Formula & System & Method & Remark & Lower-bound Δlog₁₀(uptake rate) at 400 °C (Cl-terminated SiGe minus SiO$_{2}$) & Lower-bound Δlog₁₀(uptake rate) at 500 °C (Cl-terminated SiGe minus SiO$_{2}$) & Lower-bound Δlog₁₀(uptake rate) at 600 °C (Cl-terminated SiGe minus SiO$_{2}$) & Upper limit of log10(uptake rate on Cl-terminated SiGe / uptake rate on SiO$_{2}$) at 400 °C & Upper limit of log10(uptake rate on Cl-terminated SiGe / uptake rate on SiO$_{2}$) at 500 °C & Upper limit of log10(uptake rate on Cl-terminated SiGe / uptake rate on SiO$_{2}$) at 600 °C \\
\hline
Si0.5Ge0.5(100)-(2×1), with one Cl on each dimer atom versus amorphous SiO2 with 4.1 OH per nm² & initial uptake of AsH3 with no inhibitor, precursor at 10 Pa & transition-state theory on rev-vdW-DF2//r²SCAN+rVV10 (no better than guessing on published processes) & this method missed its lab check on sticking probabilities; first steps on ideal surfaces, not a film's selectivity; one patch of a glass that a learned potential made; the limits are for a further step that takes 1 s or no time; the slab has a lower form; this approach missed its lab check on selectivity & 6.5 & 5.6 & 4.9 & 9.2 & 8.0 & 7.0 \\